Calculated properties

α-cristobalite SiO₂(101) surface with 4.9 single silanol groups per nm², band of the bend of OH bonded to Si (the lower in wavenumber of 2 such; one mode per cell) at the reacting site after the step O-SiH2I* + H2O → O-SiH2(OH)* + HI (earlier: SiH2I2 binds at O-H and loses I as HI), 1.6 nm² cell; PBEsol (remark: such values missed their lab check in r2SCAN+rVV10; the product may have lower forms); harmonic frequency 1050 cm-1